{"formula": "monoclinic HfSiGe2O8", "sg": "C2/m", "case": "C2/m ordering, 33% unlike pairs", "xc": "r2SCAN", "energy relative to the C2/m ordering with 67% unlike pairs [meV per atom]": 39.05}